At the PBEsol level, diffusion of the pair of substitutional Zn and a vacancy on Al sites along the Σ3 (111)[1-10] symmetric tilt grain boundary in CsCl-type IrAl (remark: not checked against measurements) shows a migration energy along [1-10] of 1.17 eV, a migration energy along [11-2] of 1.17 eV, a migration barrier along the easiest direction, referenced to bulk of -1.36 eV and a migration barrier in the easiest direction minus the bulk's, plus the segregation energy of 0.60 eV. At the r2SCAN+rVV10 level, the ligand transfer F* + BBr3 → Br* + BFBr2, which hands Br to a top In atom (originally bonded to 6 F) on (01-12)-oriented InF3 surface (1.17 nm² supercell) shows a ZPE correction to the adsorption energy before reaction of 0.03 eV and a zero-point vibrational energy correction to the overall reaction energy, separated reactants to separated products of 0.02 eV. At the dielectric-dependent r2SCAN hybrid on r2SCAN geometries level, C substituting for Ge at an undissociated screw dislocation in germanium (Fd-3m) (Burgers vector 1/2⟨110⟩, line along ⟨110⟩, core structure: glide set, reconstructed with a double period, one defect per 16.1 Å of line) (remark: the same calculation in r2SCAN missed its lab check in Si; an electronic state is unsure) shows a defect–dislocation binding energy for q = 0, positive for attraction of 0.29 eV. According to r2SCAN ΔSCF on r2SCAN+rVV10 geometries, a surface O atom (bonded to H and 2 La; accepting an H bond from O; level with the adsorbate-free surface's top heavy atom) beside the adsorbed product of the step O-H* + O-AlEt2* → (O)2AlEt* + C2H6 (earlier: AlEt3 monomer binds at O-H and loses Et as C2H6) on (0001) face of hexagonal-phase La2O3 after hydroxylation, with OH at an areal density of 10.0 nm⁻² (surface concentration Γ = 0.83 nm⁻²) (remark: its lab check passed, but had no case like this; one of several forms of this termination; the surface is metastable, as it has a lower form; the substrate's O line converged slowly; the product may have lower forms; a little less sure, as it converged slowly) has an O 1s relative binding energy (substrate line set to zero) of 2.18 eV and a final-state component of the O 1s CLS (referenced to the substrate line) of 1.48 eV. At the r2SCAN+rVV10 level, HfO2 in the polar orthorhombic Pca2_1 structure with Al replacing 3.12% and Y replacing 3.12% of the cations, charge-balanced by vacancies on 1.56% of the O sites (cell and ions relaxed to zero stress, single Hf30AlYO63 SQS cell) shows a crystallographic density of 10.092 g/cm^3 and an effective frequency of the polar phonons of 305 cm^-1. At the LAK on r2SCAN geometries level, an H atom (neighbours Zn at 1.62 Å (which has 3 O), Zn at 1.68 Å (3 O); nearest O at 2.51 and 2.55 Å) at an O vacancy holding one H (charge 0; as H on metal; the missing O was bonded to 1 Ga and 2 Zn; nearest metals Zn at 1.6 Å, Zn at 2.0 Å, Ga at 2.3 Å, In at 3.1 Å and Ga at 3.4 Å) in amorphous mixed oxide of indium, gallium and zinc in the atomic proportions 5:1:3 (remark: a learned potential made the glass; it may ionize in a larger cell; this form is never the stable one in HSE06) shows a s contribution to the local spin moment in the PAW sphere of 0.003 electrons. At the DD-r2SCAN level, an Ag dopant on a Si site (AgSi) in alpha-quartz silica (net magnetization 0 μB (q = -1), 1 μB (q = -2)) (remark: a lower electronic state was found; one vibration describes it poorly; other motions may carry the capture; such barriers missed their lab check, and real ones can be far lower) shows a Marcus-theory energy barrier to electron capture, initial charge -1 of 1.37 eV. According to HSE06, a Tc dopant on an Al site (TcAl) in 2H-aluminum nitride (charge -2, spin 2, about Cs symmetry, nucleus: Al with 4 N at 1.81 to 1.90 Å, 3.24 Å from the atom with the most spin) (remark: the isotropic part lacks core polarization) has a smallest-magnitude principal value of the ²⁷Al hyperfine tensor of 3.85 MHz, an intermediate-magnitude principal value of the ²⁷Al hyperfine tensor of 4.40 MHz and a principal ²⁷Al hyperfine coupling of largest magnitude of 5.72 MHz.